Q: What does RPA@r²SCAN give for AlCr5 (space group C2/m, No. 12)?
A: The ΔEf is -0.03 eV per atom.

Task: estimate the RPA@r²SCAN result for Pt3TiTa4 (space group Cmmm, No. 65).
Answer: ΔEf -0.53 eV per atom

Task: estimate the SCAN result for CuZrGe (space group I4/mmm, No. 139) (remark: doubtful: it includes the strain energy of another functional's geometry).
Answer: ΔEf -0.69 eV per atom

Q: What does r2SCAN give for CoP2O6 (space group P-31m) (remark: not the ground state)?
A: The ΔEf is -1.98 eV per atom.